DFT results

crystal	system	theory	remark	result
NH3(ad) → NH2(ad) + H(ad) on Cp/Ru(0001) (Cp precoverage 1.9 × 10¹⁴ cm⁻²)	1.59 nm² cell	harmonic transition-state theory on RPBE//rev-vdW-DF2	-	log10 of the forward rate constant in s⁻¹ (200 °C) 3.2; log10 of the forward rate constant in s⁻¹ (300 °C) 4.9; log10 of the forward rate constant in s⁻¹ (400 °C) 6.2; log10 of the backward rate constant in s⁻¹ (300 °C, per site at unit coverages) 2.6
the reaction BH3* → BH2* + H* on Mo(110) precovered with 10.7 F per nm²	1.12 nm² cell	harmonic transition-state theory on RPBE//rev-vdW-DF2	the layer rearranges into a higher form than its reference, and a lower one may exist; the layer has a lower arrangement that the search missed	log10 of the forward rate constant in s⁻¹ (200 °C) 11.8; log10 of the forward rate constant in s⁻¹ (300 °C) 12.1; log10 of the forward rate constant in s⁻¹ (400 °C) 12.2; log10 of the backward rate constant in s⁻¹ (300 °C, per site at unit coverages) 8.7
Ir(C2H5)(CO)3(ads) → Ir(C2H4)(CO)3(ads) + H(ads) on the Ir(111) surface	-	harmonic transition-state theory on rev-vdW-DF2	this method missed its lab check on barriers; a ligand is bound by another atom than usual; only an estimate, as no saddle converged; further bonds break past the saddle	log10 of the forward rate constant in s⁻¹ (200 °C) 9.2; log10 of the forward rate constant in s⁻¹ (300 °C) 9.8; log10 of the forward rate constant in s⁻¹ (400 °C) 10.2; log10 of the backward rate constant in s⁻¹ (300 °C, per site at unit coverages) 6.5
CH2C(O)CCHCHC + O → CHC(O)CCHCHC + OH reaction with all species adsorbed on Rh(211)	-	harmonic transition-state theory on rev-vdW-DF2	this method missed its lab check on barriers	log10 of the forward rate constant in s⁻¹ (200 °C, per site at unit coverages) 0.4; log10 of the forward rate constant in s⁻¹ (300 °C, per site at unit coverages) 2.6; log10 of the forward rate constant in s⁻¹ (400 °C, per site at unit coverages) 4.1; log10 of the backward rate constant in s⁻¹ (300 °C, per site at unit coverages) 1.3